Compound  Symmetry  Method  Remark  Largest spin moment on one atom [μB]
CuSiO$_3$  Pmma  TASK  not the ground state  0.690